DFT results

HISS gives a (100) slab of Co2Ni3Al2 (space group No. 12) (3.7 Å film) a density of states within about 0.2 eV of the Fermi energy of 0.229 states/eV per atom and an electron spin polarization in an energy window around E_F of 19.68 %.
hybrid DFT (HSE06) predicts that TbIr2B2 (space group No. 70) has a density of states within about 0.2 eV of the Fermi energy of 0.341 states/eV per atom, an electron spin polarization in an energy window around E_F of 18.74 % and a maximum spin magnetic moment on a single atom of 6.087 μB.
DFT (r2SCAN) gives the (100) surface of Mg3Ru (space group I4/mmm) (10.2 Å film) (remark: doubtful: the cell's symmetry or starting geometry may have kept it from a lower structure) a density of states within about 0.2 eV of the Fermi energy of 0.702 states/eV per atom.
DFT (r2SCAN) gives a (001) surface slab of WPd4 (about 8 Å thick, with Ni for the outermost Pd) a density of states within about 0.2 eV of the Fermi energy of 0.941 states/eV per atom.
DFT-LDA predicts that the (10-10) surface of Ti3Ir2Ge3 (space group P-62m) (6.1 Å film) has a density of states within about 0.2 eV of the Fermi energy of 0.850 states/eV per atom.
DFT (r2SCAN) gives a (001) slab of Ba8Ca (space group No. 139) (9.4 Å film) a density of states within about 0.2 eV of the Fermi energy of 1.530 states/eV per atom.
HSE03 gives a (100) slab of ZrS (zirconium monosulfide) (space group No. 129) (12.5 Å film) a density of states within about 0.2 eV of the Fermi energy of 0.421 states/eV per atom.
optPBE-vdW predicts that the (10-10) surface of Mg3RhPt2 (space group P-3m1) (7.6 Å film) has a density of states within about 0.2 eV of the Fermi energy of 0.468 states/eV per atom.